Simulation summary

formula & symmetry & theory & electron DOS effective mass [m₀] & effective density of states for electrons at T = 300 K [per cm³] & gap to the next-higher conduction band in the same spin channel [eV] & effective mass of a hole (m*$_h$) [m₀] & valence-band density-of-states effective mass [m₀] & effective density of states in the valence band at 300 K [per cm³] \\
\hline
CsCm(SeO$_4$)$_2$ & P$\bar{3}$ & DFT (r2SCAN) & 0.65 & 1.3e+19 & 0.35 & 18 & 18 & 1.8e+21 \\